Computed values

Crystal & Symmetry & System & Method & Remark & Result & experimental value \\
\hline
BeCu2GeS4 & I-4 & - & HSE06 & - & calculated minimum direct band gap 2.527 eV; median energy of optical excitations 7.048 eV & - \\
TiNb$_{3}$S$_{8}$ & P$\bar{3}$m1, trigonal & -1% biaxial strain in the (0001) plane & GFN1-xTB (tight binding) & doubtful: the cell isn't fully relaxed & cell volume per atom 15 A^3/atom & - \\
LaScGeN$_{2}$O$_{2}$ & P3m1, trigonal & - & PBEsol & without LO-TO splitting & ω$_{max}$(Γ) 972 cm^-1 & - \\
L12 MnPt3 & Pm-3m & - & WC & - & net magnetization 1.0 Bohr magnetons per atom & saturation moment per atom 1.03 μB (Cu3Au type, 77 K) \\
Ta7Fe6 & R-3m & - & r2SCAN & - & D(E) averaged from about 0.4 eV below to about 0.4 eV above E$_{F}$ 0.835 states/eV per atom; spin polarization around the Fermi energy 4.09 %; maximum local spin moment 1.911 μB & - \\
Hf$_{2}$PtS$_{6}$ & P$\bar{3}$m1, trigonal & - & r2SCAN+D3(BJ) & - & calculated minimum direct band gap 1.676 eV & - \\
Ag$_{2}$SnSe$_{3}$ & Cmc2$_{1}$, orthorhombic & -3% biaxial strain in the (001) plane & PBE0 & - & calculated band-gap energy 1.3 eV & unstrained Ag2SnSe3 (phase not stated): band gap 0.81 eV (293 K, photoelectric measurements) \\
Zr$_{3}$ReAl$_{3}$Si$_{2}$ & P$\bar{6}$2m, hexagonal & +2% uniaxial strain along [0001] & r2SCAN & - & D(E) averaged from about 0.2 eV below to about 0.2 eV above E$_{F}$ 0.507 states/eV per atom; E$_{strain}$ 4.005 meV/atom; stress along the uniaxial loading direction (positive for tension) 3.832 GPa & - \\
ordered PdNiSi$_{0.75}$Ge$_{0.25}$ & I4mm, tetragonal & - & HISS & - & cell volume per atom 13 A^3/atom & - \\
PtPd$_{2}$Tl & P4/mmm, tetragonal & +0.8% biaxial strain in the (001) plane & PET-OMAD-S (machine-learned potential) & - & cell volume per atom 16 A^3/atom & - \\
wurtzite GaP & P63mc & at 4 GPa & GLLB-SC & - & electron effective mass m* 0.32 m₀ & GaP (zincblende, F-43m) at ambient pressure: electron mass 0.35 m_e (X minimum) \\
Ru$_{5}$RhPt$_{2}$ & P3m1, trigonal & +2.25% uniaxial strain along [11-20], other dimensions held & optB88-vdW & - & D(E) averaged from about 0.2 eV below to about 0.2 eV above E$_{F}$ 1.075 states/eV per atom & - \\
SmNiSi & I4$_{1}$md, tetragonal & - & HISS & - & calculated band-gap energy 0.0 eV & - \\
Sr$_{2}$HfO$_{4}$ & I4/mmm, tetragonal & at 15 GPa & HSE06 & - & calculated band-gap energy 5.4 eV & - \\
Ge4SSeTe2 & C2/m & - & AM05 & - & formation energy from the elements -0.2 eV/atom & - \\
Ti$_{2}$Al$_{2}$C$_{3}$ & C2/m, monoclinic & - & PBEsol & - & D(E) averaged from about 0.2 eV below to about 0.2 eV above E$_{F}$ 0.384 states/eV per atom & - \\
ordered Hf$_{0.5}$Ti$_{0.5}$As$_{0.5}$Sb$_{0.5}$ & P6$_{3}$mc, hexagonal & - & r2SCAN & - & D(E) averaged from about 0.2 eV below to about 0.2 eV above E$_{F}$ 0.625 states/eV per atom; modulus of rigidity (Hill average) 57.28 GPa; VRH Young's modulus 145.0 GPa; elastic stiffness constant C$_{11}$ 148.6 GPa; elastic stiffness constant C$_{12}$ 59.86 GPa; elastic stiffness constant C$_{13}$ 87.90 GPa & - \\
Pd2In3Bi & Fmm2 & - & HSE06 & - & formation energy from the elements -0.5 eV/atom & - \\
AuCu$_{5}$Sn$_{6}$ & C2/m, monoclinic & +4.5% shear strain between [001] and [010] & optB88-vdW & - & D(E) averaged from about 0.4 eV below to about 0.4 eV above E$_{F}$ 0.354 states/eV per atom & - \\
V$_{8}$CrMo$_{3}$ & C2/m, monoclinic & +1.5% biaxial strain in the (100) plane, other dimensions held & PET-MAD-S 1.6 (machine-learned potential) & - & E$_{strain}$ 7.284 meV/atom; average of the two in-plane principal stresses (tension taken as positive) 5.592 GPa & - \\
Ba$_{2}$TiTaO$_{6}$ & Fm$\bar{3}$m, cubic & - & r2SCAN & - & formation energy from the elements -3.4 eV/atom & - \\
V$_{3}$Ru$_{4}$Zn & R$\bar{3}$m, rhombohedral & - & PBEsol & without LO-TO splitting & ω$_{max}$(Γ) 264 cm^-1 & - \\
Au8Zn2In & C2/m & - & r2SCAN+SOC & doubtful: it includes the strain energy of another functional's geometry & formation energy from the elements -0.2 eV/atom & - \\
Al5PtNi2 & I4/mmm & - & EAM (force field) & - & cell volume per atom 15 A^3/atom & - \\
W3Pt2Ni & P4/mmm & - & LDA & without LO-TO splitting & ω$_{max}$(Γ) 228 cm^-1 & - \\
Rh$_{2}$NiCuAl$_{6}$ & Amm2, orthorhombic & - & r2SCAN & - & ρ 6.077 g/cm^3; average nearest-neighbor distance 2.533 Å; length of lattice vector a 4.361 Å; cell parameter along the b axis 4.362 Å; unit-cell edge length c 14.08 Å; Rh-site bond length averaged over the 14 nearest neighbours 2.762 Å & - \\
ordered BaMg$_{2}$Si$_{1.5}$Ge$_{0.5}$O$_{7}$ & Pm, monoclinic & - & MACE-MPA-0 (machine-learned potential) & - & formation energy from the elements -2.9 eV/atom & - \\
HfNbGe2 & P-6m2 & at 5 GPa & PBEsol & - & length of lattice vector a 3.885 Å; unit-cell edge length c 5.481 Å; ρ 9.659 g/cm^3; average nearest-neighbor distance 2.614 Å; Hf-site bond length averaged over the 6 nearest neighbours 2.658 Å & - \\
Sn$_{2}$PtSe$_{6}$ & C2/m, monoclinic & +1% biaxial strain in the (001) plane & HSE06 & - & calculated band-gap energy 1.0 eV & - \\
Ti$_{3}$RhCo$_{4}$Ir$_{4}$ & P2/m, monoclinic & - & PBEsol+DMFT & - & largest paramagnetic-state d-shell local moment at long times 0.504 μB; largest instantaneous d-electron local moment 1.576 μB; quasiparticle mass renormalization 1.518 & - \\
chalcopyrite AgGaS$_{2}$ & I$\bar{4}$2d, tetragonal & +3.6% biaxial strain in the (100) plane & PBEsol & - & strong optical absorption onset E$_{onset}$ at 10 μm⁻¹ 2.289 eV; optical reflectance for 589 nm light 27.47 %; real part of the complex refractive index at 589 nm 3.162; k (589 nm) 0.343; real part of the complex refractive index at 193 nm 2.323; k (193 nm) 1.932 & unstrained AgGaS2 (chalcopyrite, I-42d): refractive index 2.4 (mid-infrared) \\
Na4AgI5 & R-3m & - & mBJ & doubtful & electron effective mass m* 0.45 m₀ & - \\